Simulation summary

Task: estimate the PBEsol result for an Ag$_{2}$AlInSc$_{4}$(10$\bar{1}$0) slab (R$\bar{3}$m, no. 166) (7.0 Å thick).
Answer: density of states within about 0.2 eV of the Fermi energy 1.027 states/eV per atom

Task: estimate the PBEsol result for a CoCuRu$_{2}$(11$\bar{2}$0) slab (P$\bar{6}$m2, no. 187) (3.9 Å thick).
Answer: magnetic moment per atom 0.68 μ_B/atom

Task: estimate the PET-MAD-S 1.6 (machine-learned potential) result for Ag$_{2}$CdGeS$_{4}$ (Pna2$_{1}$, no. 33).
Answer: formation enthalpy -0.47 eV/atom

Q: What does LDA+SOC give for AuIn2 (Fm-3m) (remark: doubtful)?
A: The density of states within about 0.4 eV of the Fermi energy is 0.317 states/eV per atom.